Simulation summary

compound & space group & theory & remark & energy of mixing from BaCdPCl and BaCdPBr in the R3m structure [meV/atom] \\
\hline
Ba$_4$BrCd$_4$Cl$_3$P$_4$ & R3m & r²SCAN+D3(BJ) & doubtful: it includes the strain energy of another functional's geometry & 1.178 \\